When O-vacancy defect near the interface of an amorphous SiO<sub>2</sub> film on amorphous InGaZnO<sub>4</sub> (model #2) (2.9 Å into the amorphous SiO2 from interface 1, at a site bonded to 2 Si) is calculated with DFT-HSE06 (remark: one site in one model; the carrier is trapped on other atoms nearby), the net spin polarization N↑ − N↓ in charge state 0 is 0.00 μB and the closest Si–Si distance across the vacancy at charge 0 is 6.06 Å.
We ran DFT-HSE06 on a single Cl atom adsorbed on a suspended 2H-WSe<sub>2</sub> monolayer (remark: such sites, shapes and spins missed their lab check) and found that its total magnetic moment (spin only) in charge state +1 is 0.0 μB, its d<sub>NN</sub>(Cl–Se), q = +1 is 2.17 Å, its h_Cl above the outer atomic plane (q = +1) is 1.98 Å, its Bader net charge on chlorine in charge state +1 is -0.28 e, its total magnetic moment (spin only) in charge state 0 is 1 μB and its d<sub>NN</sub>(Cl–Se), q = 0 is 2.58 Å.
When a V_O + NH complex near the a-Al<sub>2</sub>O<sub>3</sub>/a-InGaZnO<sub>4</sub> interface (2.4 Å into the amorphous InGaZnO4 from interface 1) is calculated with DFT-HSE06 (remark: one site in one model), the net spin polarization N↑ − N↓ in charge state +1 is 1 μB and the maximum on-site spin moment from Hirshfeld partitioning, on N, charge state +1 is 0.77 μB.
We ran DFT-HSE06 on Rh on Mo's site in free-standing monolayer 2H-MoSe2 (remark: may be a broken-symmetry spin state; such sites, shapes and spins missed their lab check) and found that its total magnetic moment (spin only) in charge state 0 is 1 μB, its total magnetic moment (spin only) in charge state -1 is 0.0 μB and its total magnetic moment (spin only) in charge state -2 is 1 μB.
When Al adatom on freestanding monolayer 1T-ZrSe<sub>2</sub> is calculated with DFT-HSE06 (remark: such sites, shapes and spins missed their lab check), the total magnetic moment (spin only) in charge state +2 is 1 μB, the d<sub>NN</sub>(Al–Se), q = +2 is 2.43 Å, the h_Al above the outer atomic plane (q = +2) is 1.15 Å, the Bader net charge on aluminum in charge state +2 is 1.64 e, the total magnetic moment (spin only) in charge state +1 is 0.0 μB and the d<sub>NN</sub>(Al–Se), q = +1 is 2.73 Å.
When an O vacancy near the interface of HfO2 on Si(001) (6.5 Å into the amorphous HfO2 from interface 1, the upper (001) face of Si against HfO2, at a site bonded to 3 Hf) is calculated with DFT-HSE06 (remark: one site in one model), the net spin polarization N↑ − N↓ in charge state +1 is 1 μB, the closest Hf–Hf distance across the vacancy at charge +1 is 3.36 Å and the maximum on-site spin moment from Hirshfeld partitioning, on Hf, charge state +1 is 0.27 μB.
When one H atom on free-standing monolayer h-BN with a four-atom hole (one N and its three neighbours) whose 6 rim atoms are replaced by O (where it lands) is calculated with HSE06-D3(BJ) on r²SCAN+rVV10 geometries, the total magnetization is 1 μB and the calculated E<sub>LUMO</sub> − E<sub>HOMO</sub> at Γ (68 sheet atoms per periodic cell) is 5.81 eV.
When H_i near the a-HfO<sub>2</sub>/a-In<sub>3</sub>GaZn<sub>2</sub>O<sub>8</sub> interface (3.6 Å into the amorphous In3GaZn2O8 from interface 2, bonded to 1 O at charge +1, bonded to 1 Ga + 1 In at charge -1) is calculated with DFT-HSE06 (remark: one site in one model), the net spin polarization N↑ − N↓ in charge state +1 is 0.00 μB, the H–O bond length, the shortest bond of the H atom, in charge state +1 is 0.969 Å and the IAO charge of the H atom, charge state +1 is 0.38 e.